* gaseous N(OH), name: hydroxonitrogen: ωB97M-V//ωB97X-D3(BJ) (remark: not checked against measurements; more diffuse functions might bind the anion more; the ion is at best metastable) EA_ad -0.17 eV, vertical detachment energy of the anion 0.06 eV
* amorphous oxide with a metal composition of In:Ga:Zn = 3:1:1, O atom (bonded to 2 In, 1 Ga and 1 Zn at 1.84 to 2.23 Å), no defects, quench #4: HSE06 on r2SCAN geometries (remark: such values missed their lab check; a learned potential made the glass) ¹⁷O quadrupole coupling constant (C_Q) 2.74 MHz
* L12 Al3Li(111) under a thin melt-quenched TiN layer, layer loading 43 atoms per square nanometre, mean of 2 model structures, 111 Å² cell in plane: LAK + Boltzmann transport (remark: the same calculation in r2SCAN missed its lab check on pure metals; a learned potential made the layer; so thin a layer can crystallize, which makes the result depend on the cell) 1 - p (0 for a specular surface) 0.891, dρ/d(1/t) per surface in the thick-film limit 13.14 μΩ cm nm
* OH-terminated amorphous SiO$_{2}$ (4.1 OH nm⁻²), reaction O-[C4H12NSi]* + HfI4 → O-HfI3* + [C4H12NSi]I at a full inhibitor layer of bis(dimethylamino)dimethylsilane (bound by SiMe2(NMe2)2 + H* → SiC4H12N* + C2H7N; 2.1 per nm²), supercell area of 1.45 nm²: ωB97M-V//r2SCAN+rVV10 (remark: not checked against measurements; one patch of a glass that a learned potential made; the slab has a lower form) transition-state energy relative to the separated reactants 0.70 eV, activation barrier from the adsorbed state 1.83 eV, E(adsorbed products) − E(separated reactants) 0.23 eV, overall reaction energy, separated reactants to separated products 0.13 eV
* otherwise H-saturated 4H-SiC(0001), reaction B(CH3)3(g) → B(CH3)2* + CH3* (dissociative adsorption) at two neighbouring top atoms (bare Si and bare Si), surface supercell of 0.98 nm²: RPBE//r2SCAN+rVV10 (remark: r2SCAN+rVV10 missed its lab check on barriers; a spin crossing wasn't calculated) activation energy from the adsorbed state 0.15 eV, ΔE‡_rev 1.85 eV, overall activation energy, largest rise from any state to a later one 0.45 eV
* a free-standing (011) film of 8 cation layers cut from polar orthorhombic (Pca21) ZrO2, polar axis c, 1×2 cell, with 1 × (OH⁻ added on the positive face and H⁺ added on the negative face) per 76 Å² cell: one-shot HSE06 on r2SCAN+rVV10 orbitals and geometries (remark: not checked against measurements; sensitive to the arrangement of H; the k-mesh can miss a band edge) bulk-referenced electron affinity (positive polarization face) 1.78 eV, electron affinity E$_{vac}$ − E$_{C}$ (bulk E$_{C}$, surface with negative bound polarization charge) 1.87 eV
* gas-phase dissociation TaPhF4 → TaPhF3 + F: r2SCAN-D4//ωB97X-D3(BJ) (remark: not checked against measurements) bond dissociation energy (BDE) at 0 K 6.22 eV
* amorphous TiO2 with 4.1 OH per nm², reaction [C4H9S]* + TiCl4 → Cl* + [C4H9S]TiCl3 at a full inhibitor layer of butanethiol (bound by BuSH + OH* → C4H9S* + H2O; 2.7 per nm²), 1.46 nm² cell: ωB97M-V//r2SCAN+rVV10 (remark: not checked against measurements; in the adsorbed product the ligand only bridges to the surface; one patch of a glass that a learned potential made) E(adsorbed products) − E(separated reactants) -1.14 eV
* amorphous oxide with a metal composition of In:Ga:Zn = 2:2:1, O atom (bonded to 2 In, 1 Ga and 1 Zn at 1.91 to 2.39 Å), no defects, quench #1: HSE06 on r2SCAN geometries (remark: such values missed their lab check; a learned potential made the glass) ¹⁷O quadrupole coupling constant (C_Q) -1.84 MHz
* h-boron nitride in P6$_{3}$/mmc, H at an interstitial site (H$_\text{i}$), at the measured lattice, charge -1, atom: B with 1 H at 1.21 Å and 3 N at 1.54 Å, 1.2 Å from the defect: r2SCAN ΔSCF (remark: such values missed their lab check, which had only other elements) ΔBE(B 1s) vs. defect-free bulk -2.69 eV, B 1s BE shift due to initial-state effects, relative to the perfect lattice -2.62 eV, screening contribution to the B 1s binding-energy shift with respect to the pristine crystal -0.07 eV
* amorphous oxide with a metal composition of In:Ga:Zn = 10:1:1, Zn atom (bonded to 5 O at 1.90 to 2.46 Å), no defects, quench #1: r2SCAN with semicore states (remark: such values missed their lab check; a learned potential made the glass; the sign means little, as η is near 1) ⁶⁷Zn quadrupole coupling C_Q (eQV_zz/h) 22.1 MHz
* amorphous oxide with a metal composition of In:Ga:Zn = 4:1:1, In atom (bonded to 6 O; 3.78 Å from the defect) (the higher in coupling of 2 such) at an O vacancy holding two H (charge +2; as one H on metal and a hydroxyl; the missing O was bonded to 2 In, 1 Ga and 1 Zn; nearest metals In at 1.6 Å, Ga at 2.4 Å, In at 2.5 Å, Zn at 2.8 Å and In at 3.7 Å): LAK on r2SCAN geometries (remark: such values missed their lab check, which had only other elements; a learned potential made the glass) C_Q (e²qQ/h) of ¹¹⁵In 348 MHz
* reaction Ti(N(CH3)2)2* → Ti(N(CH3)2)* + N(CH3)2* on Si-terminated TiSi(210) (axes b < c < a): harmonic transition-state theory on rev-vdW-DF2 (remark: this method missed its lab check on barriers; the saddle has no imaginary mode on a rigid slab) log10 of the forward rate coefficient in s⁻¹ at 200 °C 2.0, log10 of the forward rate coefficient in s⁻¹ at 300 °C 4.1, log10 of the forward rate coefficient in s⁻¹ at 400 °C 5.5, log10 of the site-normalized backward rate constant in s⁻¹ at unit coverages, 300 °C 12.7
* wurtzite ZnO, stress-free, single domain: r²SCAN (remark: may be wrong, to judge by measurements) d33 11.6 pm/V, d31 -5.8 pm/V, d15 -13.1 pm/V, effective piezoelectric coefficient d33,f of a clamped film along c 5.71 pm/V
* bilayer of α-In2Se3-type In2S3 (fourfold side down) in AbBcA BaAcB stacking, bottom-up stacking notation, uppercase anions: r2SCAN+rVV10 (remark: not checked against measurements; rough, as the gap is nearly or fully closed; a layer's own planes slip at some shifts, so it may keep its form only by symmetry) calculated E$_{g}$ 0.10 eV
* Si at the Mo Σ3 (112) symmetric tilt GB with [1-10] tilt axis (bcc), replacing Mo at the most open boundary site, coverage of one solute atom per 0.73 nm²: r²SCAN (remark: this method missed its lab check) E$_{seg}$ relative to a substitutional site in bulk Mo (negative if bound) -0.02 eV